Simulation summary

formula  symmetry  method  energy separation ΔE to the next valence band [eV]
KNaZrSe3  C2/c, #15  r²SCAN+rVV10  0.01
Na2AlSi3O8(OH)  P-1  DFT-r2SCAN  0.00
WZ AlAs  -  DFT-r2SCAN  0.00
Zn2TeSe  P-4m2, #115  r²SCAN+rVV10  0.00
CsAg2AlF6  R-3, #148  DFT-r2SCAN  0.00
NdSm3S6  P21/m  r²SCAN+rVV10  0.37
Li4Ra3As4  Immm, #71  r²SCAN+rVV10  0.06
La2PrNdO4Se3  Amm2, #38  DFT-r2SCAN  0.00
NaVF6  C2/m, #12  DFT-r2SCAN  0.00
Be3(PO4)2  C2/c  DFT-r2SCAN  0.00
MgSeO4  Pnma, #62  DFT-r2SCAN  0.00
BaSr(SO4)2  P-3m1  DFT-r2SCAN  0.01
KBiMgS3  P2_1/m, #11  r²SCAN+rVV10  0.00
NaTl2AsCl6  R-3, #148  r²SCAN+rVV10  0.39
Na2Lu3(TeO3)4I3  P2/c, #13  DFT-r2SCAN  0.00
C15H17ClO  P21  r²SCAN+rVV10  0.00
CaPdAs  Pnma, #62  DFT-r2SCAN  0.00
CsCu2Br2Cl  Cmcm  r²SCAN+rVV10  0.10
AgNb4O9(AsO4)  Cmcm  DFT-r2SCAN  0.00
AuAsSe4  P-1  r²SCAN+rVV10  0.17
chalcopyrite AgInS2  -  DFT-r2SCAN  0.11
Li4NiGeO6  C2  r²SCAN+U  0.17
orthorhombic-I HfO2  Pbca, #61  DFT-r2SCAN  0.00
BaSm2Te4  Pnma, #62  r²SCAN+rVV10  0.12